DFT results

Crystal, Symmetry, System, Method, Work function φ [eV], experiment
TaS2 (tantalum disulfide), -, isolated sheet, PBEsol, 5.17, -
NiPdSi, "F-43m, #216", "(110) face, 5.9 Å thin film", PBEsol, 4.76, -
ZrTa2C3, Immm, "(010) surface, 4.6 Å film", PBE, 3.09, -
WGeSi, -, "slab model of the (010) surface, thickness ≈ 8 Å, indexed as {001} in the underlying tetragonal cell", r2SCAN, 4.40, -
AuIn2, -, "(110) film, about 9 Å thick, with Pt for the outermost Au", PBEsol, 4.31, -
C49 titanium disilicide, -, "(001) face, 8.9 Å thin film", PBE, 4.47, TiSi2 (Fddd): work function = 4 eV
ReSTe, F-43m, "(001) surface, 5.1 Å film", RPBE, 4.63, -
NbWGe2Si2, Cm, "(010) surface, 4.9 Å film", r2SCAN+rVV10, 4.82, -
CdCl2 (cadmium chloride), -, "neutral missing Cd atom (V_Cd) in a sheet, 36-atom simulation cell", LDA, 8.07, -
W2Co2BAs, "Pmn21, #31", "(100) face, 3.4 Å thin film", PBEsol, 4.64, -
Ti5NbN6, "C2/m, #12", "(100) face, 9.0 Å thin film", optB88-vdW, 3.53, -
IrPtSi2, -, "slab model of the (100) surface, roughly 7 angstroms thick, using the ordered phase's crystallographic axes", LDA, 5.14, -